formula & space group & theory & lowest optical phonon at the zone centre (negative if imaginary) [cm⁻¹] \\
\hline
Cs2I4Se & I4/mmm, #139 & PET-MAD-S 1.6 (machine-learned potential) & 13.36 \\